Simulation summary

Calculations on the gas-phase dissociation PCl2(NCO) → PCl(NCO) + Cl with B2GP-PLYP-D3(BJ)//ωB97X-D3(BJ) (remark: not checked against measurements) yield an energy required to break the bond at T = 0 K of 3.20 eV.
With ωB97M-V/SMD//B3LYP-D4, we obtain for the transition state in the aqueous cleavage of the Ti-N bond of Ti(OOH)(OH)2-NHTi(OH)3 (a cluster model of titanium nitride in peroxide) by acid hydrolysis with H3O⁺ (3 further explicit waters, etchant at 1 mol/L, hydrolysis; at this point: Ti-N breaks) a Ti-N Wiberg bond order (bond to the leaving group) of 0.08, a net atomic charge of the titanium centre from intrinsic atomic orbitals of 1.49 e and a partial charge on the leaving nitrogen from intrinsic atomic orbital analysis of -0.88 e.